## hydroxylated (101) surface of α-cristobalite SiO2, 4.9 OH nm⁻², all single silanols, reaction O-H* + O-AlCl2* → (O)2AlCl* + HCl (later ligand exchange; following O-H* + AlCl3 → O-AlCl2* + HCl; the grafted Al is bonded to one O and one OH of the surface), 1.63 nm² cell
transition-state theory on RPBE//r²SCAN+rVV10 results
remark: r2SCAN+rVV10 missed its lab check on barriers; a lower path may exist; the products lie above the transition state
log10 of the rate coefficient for crossing the barrier, in s⁻¹, at 100 °C: 0.1
log10 of the rate coefficient for crossing the barrier, in s⁻¹, at 200 °C: 2.9
log10 of the rate coefficient for crossing the barrier, in s⁻¹, at 300 °C: 4.7
log10 of the rate coefficient for crossing the barrier, in s⁻¹, at 400 °C: 6.0